First-principles data

When the cobalt platinum nickel silicide CoPtNi2Si4 (#6) is calculated with r2SCAN, the density of states within about 0.4 eV of the Fermi level is 0.274 states/eV per atom. We ran PBE on a neutral Al monovacancy (next to 11 Al and 1 Cu) in CuAl7 intermetallic (#65) (32-atom supercell) and found that its density of states within about 0.4 eV of the Fermi level is 0.392 states/eV per atom. We ran optB88-vdW on Y-site Hf in yttrium boride YB6 (#221) (1 out of 8) and found that its density of states within about 0.4 eV of the Fermi level is 0.124 states/eV per atom. We ran PBEsol on ordered InGa0.5Al0.5AsN (#6) and found that its density of states within about 0.4 eV of the Fermi level is 0.096 states/eV per atom.